DFT results

KLaHf2O6 (Fm-3m), using the KLaTi2O6 cell parameters by DFT-PBEsol (remark: doubtful) => mean electron mass 1.37 m_e